Calculated properties

* gallium(III) arsenide (F-43m), sulfur on the arsenic sublattice at the As core of an undissociated 60° perfect dislocation, Burgers vector 1/2⟨110⟩, line along ⟨110⟩, glide plane (111), core structure: glide set, with a 5/7 ring and a single period, one defect per 16.0 Å of line: HSE06 on r2SCAN geometries (remark: the same calculation in r2SCAN missed its lab check in Si; includes the potential of a charged line, which depends on the cell) binding energy to the dislocation (positive if they attract, Fermi level 0.17 eV above the valence band) 0.61 eV, binding energy to the dislocation (positive if they attract, Fermi level 1.08 eV above the valence band) 0.81 eV
* gas-phase ion-pair formation e⁻ + n-C3F7I → CF2ICF2⁻ (as loosely held pieces) + CF3⁺ + e⁻, parent molecule: heptafluoro-1-iodopropane: PBE0-D3(BJ)//ωB97X-D3(BJ) (remark: not checked against measurements) thermochemical threshold energy at 0 K 9.68 eV
* 2×2 Ga adatom structure of clean GaN(0001), neutral Ge atom on Ga's site, 1.05 nm² surface cell: rev-vdW-DF2//r2SCAN+rVV10 (remark: r2SCAN+rVV10 missed its lab check; the polar slab has an unscreened field) segregation energy from the fifth atomic layer to an adatom's place (negative if favourable) -1.45 eV, segregation energy from the fifth atomic layer to the top atomic layer (a threefold site) (negative if favourable) -0.59 eV, segregation energy from the fifth atomic layer to the third atomic layer (negative if favourable) -0.40 eV
* zinc-blende Si0.5Ge0.5, interstitial hydrogen atom next to silicon-site antimony (H(i)–Sb(Si)), ordered alloy, total magnetic moment 0 μB for q = +2 and 1 μB for q = +1, metastable configuration for q = +1: DD-r2SCAN (remark: one charge is never the lowest (negative U); the pair isn't bound at some charges; such values missed their lab check) vertical emission energy if radiative (electron capture at charge +2) 0.54 eV, vertical photoionization energy (electron release from charge +1) 0.68 eV, vertical emission energy if radiative (hole capture at charge +1) 0.41 eV, vertical photoionization energy (hole release from charge +2) 0.55 eV
* a vacancy of O at the 180° domain wall on (010) in polar orthorhombic (Pca21) HfO2, with the tetragonal pattern kept and the polar layers in register, charge +2, defect at (0.25, 0.75, 0.25) of the non-polar parent's cell, 3-fold O site, one defect per 53 Å² of wall: LDA on r2SCAN+rVV10 geometries (remark: not checked against measurements; the wall slides freely from some places; the wall is held partway through a step, so it depends on the defects' spacing; uncorrected for its images' field, which can attract the wall) binding energy to the wall (positive if they attract) 0.596 eV
* amorphous InGaZnO4, Zn atom (neighbours O at 1.91, 1.98, 1.98 and 2.09 Å; nearest metal Zn at 2.98 Å; 2.79 Å from the defect) at interstitial H (charge +1; as a hydroxyl; nearest metals In at 2.4 Å, In at 2.7 Å, Zn at 2.8 Å, Ga at 2.8 Å and In at 2.9 Å): HSE06 ΔSCF on r2SCAN geometries (remark: not checked against measurements; a learned potential made the glass; without the cell's charged background, about 0.2 eV higher per unit of positive charge) core-level Zn 2p binding-energy shift (relative to its element's mean in the defect-free film) 0.21 eV
* the aqueous cleavage of the Si-N bond of SiF3-N(SiH3)2 (a cluster model of silicon nitride) by water (helped by HF), 3 further explicit waters, etchant at 1 mol/L, associative path: LC-ωPBE-D3(BJ)/SMD//B3LYP-D4 (remark: this method missed its lab check; the change with temperature is unreliable; a structure keeps a stray imaginary mode; ωB97M-V's Si-N barriers are far below those from measured etch rates) log10 of the Eyring rate per bond in s⁻¹ (80 °C, 1 mol/L of etchant) 2.2
* TiI3* decomposition to TiI2* + I* on the Si termination of C49-TiSi2(021) in the a < c < b cell setting: optB88-vdW//rev-vdW-DF2 (remark: this method puts whole depositions too far uphill) reaction energy (each species adsorbed separately) -0.39 eV
* clean TiN (100) facet, RuO4 adsorbed on a full inhibitor layer of CF3COOH (bound by CF3COOH → C2O2F3* + ½ H2; 5.6 per nm²), at a gas pressure of 10 Pa, in a 1.78 nm² simulation cell: transition-state theory on optB88-vdW//r2SCAN+rVV10 (remark: not checked against measurements; its electronic state is in doubt; with estimated vibrations) log10 of the equilibrium fractional coverage by the intact molecule, ignoring reactions (250 °C) -9.3
* amorphous oxide with a metal composition of In:Ga:Zn = 4:1:1, In atom (bonded to 6 O; 2.53 Å from the defect) at interstitial H (charge +1; as a hydroxyl; nearest metals Ga at 2.5 Å, In at 2.5 Å, In at 2.5 Å, Zn at 2.7 Å and In at 3.3 Å): r2SCAN meta-GGA (remark: not checked against measurements; a learned potential made the glass; without the cell's charged background, about 0.2 eV higher per unit of positive charge; with the core hole its sign may differ) initial-state In 1s binding-energy shift (relative to its element's mean in the defect-free film) 0.28 eV, initial-state In 1s binding-energy shift (relative to the same atom without the defect) 0.33 eV
* isolated neutral O–Cr atom pair, lowest of the calculated electronic states: scalar-relativistic r2SCAN highest occupied orbital energy (0.4 Å apart) -4.11 eV, highest occupied orbital energy (0.45 Å apart) -4.07 eV, highest occupied orbital energy (0.5 Å apart) -3.09 eV, highest occupied orbital energy (0.6 Å apart) -3.12 eV, highest occupied orbital energy (0.7 Å apart) -3.05 eV, highest occupied orbital energy (0.8 Å apart) -3.10 eV
* hawleyite (cadmium sulphide), sulfur-site tin (Sn(S)): HSE06 hybrid DFT transition level above valence band (+4/+1) 0.89 eV, transition level below conduction band (+4/+1) 1.22 eV, transition level above valence band (+1/0) 1.43 eV, transition level below conduction band (+1/0) 0.68 eV, transition level above valence band (0/-1) 1.96 eV, transition level below conduction band (0/-1) 0.15 eV
* the aqueous oxidation of the Ge-Ge bond of GeH(GeH3)2-GeH3 (a cluster model of germanium) by H2O2, 3 further explicit waters, etchant at 1 mol/L, one-step oxidation: PBE0-D3(BJ)/SMD//B3LYP-D4 (remark: this method missed its lab check) Gibbs energy of the reactant complex relative to the separated reactants (25 °C) 25.4 kJ/mol, Gibbs energy of the transition state relative to the separated reactants (2 Ge-O bonds form, Ge-Ge breaks, O-O breaks and 4 H transfers, 25 °C) 151.3 kJ/mol, Gibbs energy of the product complex relative to the separated reactants (25 °C) -308.3 kJ/mol
* displacement of one H2O from [In(H3SiO4)(H2O)5]²⁺(aq) by H3SiO4⁻(aq) to form [In(H3SiO4)2(H2O)4]⁺(aq), ligand, in any protonation state: silicate: PBE0-D3(BJ)/SMD//B3LYP-D4 with 12 explicit outer waters (remark: the same calculation in ωB97M-V/SMD missed its lab check; the method's mean absolute error on like measurements is 2.2 log units) log10 of the binding constant at 25 °C 3.4
* bare molybdenum(110), reaction Ta(NMe2)5 → Ta(NMe2)4* + NMe2* (Ta(NMe2)5 = pentakis(dimethylamido)tantalum), at a gas pressure of 10 Pa, in a 1.12 nm² simulation cell: transition-state theory on rev-vdW-DF2//r2SCAN+rVV10 (remark: this method missed its lab check on sticking probabilities; the adsorbed molecule has a nearly broken bond; the saddle covers only part of the step; with estimated vibrations) log10 of the rate constant of the reaction from the adsorbed state in s⁻¹ (250 °C) 2.5
* single HF molecule on freestanding graphene with a pore formed by removing one six-carbon ring and capping each of the 6 edge atoms with one H: transition-state theory on rev-vdW-DF2 on r2SCAN+rVV10 geometries (remark: not checked against measurements; rough, by a factor of ten or more; no tunnelling) log10 of the rate of crossing the barrier through the sheet in s⁻¹ (per opening, from the gas at 1 bar, 25 °C) -8.2, log10 of the rate of crossing the barrier through the sheet in s⁻¹ (per opening, from the gas at 1 bar, 400 °C) -0.6
* c-boron nitride, interstitial tungsten atom (W(i)): G₀W₀@r2SCAN + r2SCAN relaxation energies (remark: a lower state may be missing; not converged with the cell's size; spin-orbit coupling matters here, and is left out; less sure for a partly filled d or f shell; the host's gap may be too narrow; not checked against measurements) transition level above valence band (+1/0) 2.86 eV
* a-In-Zn-O (cation ratio In:Zn = 1:3), Zn atom (neighbours O at 1.97, 2.02 and 2.07 Å; H at 1.61 Å; nearest metal Zn at 2.90 Å; 1.61 Å from the defect) at interstitial H (charge -1; as H on metal; nearest metals Zn at 1.6 Å, Zn at 1.9 Å, In at 2.9 Å, Zn at 3.0 Å and Zn at 3.0 Å): LAK ΔSCF on r2SCAN geometries (remark: not checked against measurements; a learned potential made the glass; usually not the lowest form at this charge; without the cell's charged background, about 0.2 eV higher per unit of positive charge) core-level Zn 2p binding-energy shift (relative to its element's mean in the defect-free film) 0.29 eV
* Se vacancy with added 2 F near the interface of amorphous HfO2 on monolayer WSe2, at a depth of 1.6 Å in single-layer WSe2 from interface 1: HSE06+D3(BJ) (remark: one site in one model) net spin moment (charge state -3) 1 μB, largest Hirshfeld spin of one atom, on W (charge state -3) 0.45 μB
* a-Al2O3, reaction Al-O + CH3OH → Al-OCH3 + H-O of one molecule with one Al-O bond, at one 1.91 Å bond picked as typical, with the attacked Al bonded to 5 O, and the leaving O to 4 Al at angles of 91°, 92° and 156° to the bond, at the transition state: r2SCAN+rVV10 (remark: a learned potential made the glass; other bonds change too; the attacked bond doesn't fully break) imaginary wavenumber with the rest of the glass held still 1134 cm-1, distance from the attacked Al to the leaving O 1.90 Å, distance from the attacked Al to the molecule's O 1.94 Å, distance from the molecule's O to the transferred H 1.17 Å, distance from the leaving O to the transferred H 1.34 Å
* H interstitial in amorphous In-Ga-Zn-O (In:Ga:Zn = 1:1:4), 156-atom model no. 5, EF = E_CBM, chemical potential from ½H2: HSE06 (relaxed in HSE06) (remark: a learned potential made the glass; not checked against measurements; includes a lasting rearrangement of the glass) formation energy at the most stable site (charge -1, as a hydroxyl beside two trapped electrons) 0.09 eV
* gas-phase reaction e + C2H3F → CH2⁺ + CHF + 2e, parent molecule: fluoroethylene: B2GP-PLYP-D3(BJ)//ωB97X-D3(BJ) (remark: this method's mean absolute error is over its lab check's limit) thermochemical threshold energy at 0 K 17.22 eV
* clean dimer-reconstructed Si(001)-2×1, four dimers per supercell, reaction SiH2Cl2(g) → SiHCl2* + H* (dissociative adsorption) at the two atoms of one dimer (bare Si and bare Si), 1.18 nm² surface cell: transition-state theory on r2SCAN+rVV10 (remark: this method missed its lab check on barriers; a barrierless path may exist) log10 of the rate of crossing the barrier in s⁻¹ (from the gas at 1 Torr, per free site, 400 °C) 1.9, log10 of the rate of crossing the barrier in s⁻¹ (from the gas at 1 Torr, per free site, 600 °C) 1.9, log10 of the rate of crossing the barrier in s⁻¹ (from the gas at 1 Torr, per free site, 800 °C) 1.9, log10 of the rate of crossing the barrier in s⁻¹ (from the gas at 1 Torr, per free site, 1000 °C) 2.0, log10 of the rate constant of crossing the barrier in s⁻¹ (from the adsorbed state, 400 °C) 10.1, log10 of the rate constant of crossing the barrier in s⁻¹ (from the adsorbed state, 600 °C) 10.6
* gaseous IrBr3: PBE0-D3(BJ) (remark: a ground state's spin is unsure) energy of the singlet relative to the triplet 19.7 kJ/mol, energy of the quintet relative to the triplet 26.5 kJ/mol
* loss of H⁺ from [Al(C6H6O7)(H2O)3]⁺ to give [Al(C6H5O7)(H2O)3] in water, ligand, in any protonation state: citrate: ωB97M-V/SMD//B3LYP-D4 with 12 explicit outer waters plus a DLPNO-CCSD(T) correction found without them (remark: the same calculation in ωB97M-V/SMD missed its lab check; the method's mean absolute error on like measurements is 1.9 log units) pKa at 25 °C 3.7
* tetragonal (P42/nmc) ZrO2 with Ba on 3.12% of the cation sites and compensating vacancies on 1.56% of the O sites, stress-free, one quasi-random Zr31BaO63 cell: r2SCAN+rVV10 (remark: not checked against measurements) shortest edge of the pseudocubic cell 5.107 Å, middle edge of the pseudocubic cell 5.108 Å, longest edge of the pseudocubic cell 5.217 Å
* isolated neutral Hf–Ir atom pair, lowest state found, φ defined by V(r) = (Z_1Z_2e²/4πε_0r)φ(r): scalar-relativistic r2SCAN (remark: not checked against measurements) screening function (0.45 Å apart) 0.0413, screening function (0.5 Å apart) 0.0323, screening function (0.6 Å apart) 0.0196, screening function (0.7 Å apart) 0.0123, screening function (0.8 Å apart) 0.00795, screening function (0.9 Å apart) 0.00517
* antipolar orthorhombic (Pbca) ZrO2 with Ge on 6.25% of the cation sites, clamped to the polar phase's (001) plane at -2% biaxial strain, in its own lowest orientation, one quasi-random Zr30Ge2O64 cell: DFT (PBEsol) (remark: not checked against measurements) energy relative to the polar Pca21 film -5.8 meV per formula unit
* the gas-phase reaction B(NEtMe)3 + H2O → B(NEtMe)2(OH) + HNEtMe: r2SCAN-D4//PBE0-D3(BJ) (remark: not checked against measurements) reaction enthalpy at 298 K -32.4 kJ/mol
* alpha-germanium, arsenic at a substitutional site (As(Ge)), q = +1, defect density 1×10²⁰ cm⁻³, RTA at 300 K, without phonon-carrier scattering: r2SCAN + T-matrix and Boltzmann transport (remark: this method missed its lab check on dopants that give free carriers) phonon frequency (below which 50% of the heat is carried) 1.6 THz, phonon mean free path (below which 50% of the heat is carried) 350 nm
* bare Co(0001), reaction Ru(tmm)(CO)3 → C7H5O3Ru* + H* (by C-H scission; Ru(tmm)(CO)3 = tricarbonyl(trimethylenemethane)ruthenium) at a full inhibitor layer of acetylacetone (enol) (bound by Hacac → C5H7O2* + ½ H2; 2.7 per nm²), less one molecule per cell,, 1.47 nm² cell, gas at 10 Pa: transition-state theory on rev-vdW-DF2//r2SCAN+rVV10 (remark: not checked against measurements; an unconfirmed saddle; assumes that the H is carried off; no path to this product was searched; the inhibitors move aside, over an unknown barrier; with estimated vibrations) log10 of the net rate per site in s⁻¹, ignoring competing reactions (150 °C) 4.0, log10 of the net rate per site in s⁻¹, ignoring competing reactions (250 °C) 4.2, log10 of the net rate per site in s⁻¹, ignoring competing reactions (350 °C) 4.1
* amorphous oxide with a metal composition of In:Ga:Zn = 1:2:1, O atom (neighbours Ga at 1.79 Å (which has 4 O), In at 2.08 Å (5 O), In at 2.31 Å (6 O); 2.77 Å from the defect) at an O vacancy holding one H (charge -1; as H on metal; the missing O was bonded to 1 In and 2 Ga; nearest metals Ga at 1.9 Å, In at 2.5 Å, Ga at 2.7 Å, In at 3.0 Å and In at 3.6 Å): HSE06 ΔSCF on r2SCAN geometries (remark: not checked against measurements; a learned potential made the glass; metals trap two of the electrons, and in HSE06 such forms are almost never as stable as charge +1; includes a lasting rearrangement of the glass; without the cell's charged background, about 0.2 eV higher per unit of positive charge) core-level O 1s binding-energy shift (relative to its element's mean in the defect-free film) -0.15 eV